Calculated properties

compound & space group & theory & heat of formation [eV/atom] \\
\hline
monoclinic Cs₃Tm₂BiSe₆ & No. 12 & r2SCAN+rVV10 & -1.66 \\
Fe10GaB3 & Fm-3m & r2SCAN & -0.09 \\
Ta4ZnC3 & P63/mmc & r2SCAN & -0.60 \\
rhombohedral CrPu(BO₃)₂ & No. 148 & r2SCAN+U & -2.88 \\
trigonal Ta₃SBr₄Cl₃ & No. 156 & r2SCAN+rVV10 & -1.31 \\
monoclinic Ce₂MnO₂Te₂ & No. 12 & r2SCAN & -2.42 \\
cubic ZrRh₃B & No. 221 & r2SCAN & -0.80 \\
InCrF4 & C2/c & r2SCAN+U & -2.66 \\
trigonal Nb₁₀Ge₆C & No. 162 & r2SCAN & -0.61 \\
monoclinic NaPbAuS₂ & No. 13 & r2SCAN+rVV10 & -0.68 \\
LaAgAl3 & I4mm & r2SCAN & -0.47 \\
tetragonal ScZrPd₂ & No. 123 & r2SCAN & -0.74 \\